Simulation summary

PBE+D3(BJ) gives orthorhombic Ge2 O8 Si1 Sn1 [#44] a theoretical largest energy gap near the Fermi level of 1.675 eV and a theoretical energy gap between occupied and unoccupied states of 1.675 eV.